First-principles data

Q: What does SG4 give for a (100) surface slab of SrZn$_{2}$As$_{2}$ (strontium zinc arsenide) (roughly 8 angstroms thick, using the ordered phase's crystallographic axes, outermost arsenic atoms replaced by phosphorus)?
A: The calculated band gap is 0.16 eV.